crystal & system & theory & remark & result \\
\hline
Ge–H bond oxidation by peracetic acid (PAA) in water for the GeH(SiH3)F-H cluster model of SiGe & 3 further explicit waters, etchant at 1 mol/L, multistep oxidation & LC-ωPBE-D3(BJ)/SMD//B3LYP-D4 & this method missed its lab check; no saddle was found, so a constrained structure stands in for it & free energy of the Ge–O bond-forming transition state TS1 relative to the isolated reactants at 25 °C 23.9 kJ/mol \\
bare Mo(110) & C atom (bonded to H, N and C, and to 2 Mo of the surface) of intact adsorbed pyridine, coverage 0.89 per nm² & r2SCAN ΔSCF on r2SCAN+rVV10 geometries & its lab check passed, but had no case like this & Fermi-referenced C 1s XPS binding energy calibrated to a single measured peak 285.12 eV \\